DFT results

When Mg3ZnS4 in P-43m is calculated with DFT-r2SCAN, the magnetization M is 0.0 μB/atom.
When ordered Ga1.125Al0.875O3 in R3 is calculated with DFT-r2SCAN, the magnetization M is 0.0 μB/atom.